Calculated properties

harmonic transition-state theory on RPBE//rev-vdW-DF2 run on the reaction cyclo[C(CHCH2)CHCHCHCHCH]* → cyclo[C(CHCH)CHCHCHCHCH]* + H* on Ru(0001) finished: 200 °C forward rate constant, log10(k/s⁻¹) = 8.2, 300 °C forward rate constant, log10(k/s⁻¹) = 9.0, 400 °C forward rate constant, log10(k/s⁻¹) = 9.6, log₁₀(k_−1/s⁻¹), reverse step, per site with θ = 1 for each reacting adsorbate, T = 300 °C = 6.6, log10 of the reaction probability per incident gas molecule at 300 °C = 0.0
RPBE//r²SCAN+rVV10 run on hydroxylated monoclinic HfO2(-111), with 2.3 terminal OH and 2.3 bridging OH per nm², reaction O-H* + MoF6 → O-MoF5* + HF (first ligand exchange), 1.31 nm² cell (remark: not checked against measurements; includes a rearrangement after desorption; other bonds change too) finished: desorption energy of the gas-phase product = -0.68 eV